Within LDA, cubic PdNiSi (space group #216) is found to have a wavenumber of the lowest-lying optical phonon at the Brillouin zone centre (negative if imaginary) of 216.6 1/cm.